{"compound": "Ti_Hf near the a-HfO₂/a-SiO₂ interface", "system": "0.4 Å deep in the a-HfO₂ layer measured from interface 2, bonded to 7 O", "method": "TASK", "remark": "one site in one model; includes a wider rearrangement of the stack; not converged with the cell's size; the same calculation in HSE06 missed its lab check", "E(-1/-3) − EV, with EV of amorphous HfO₂ [eV]": 4.18}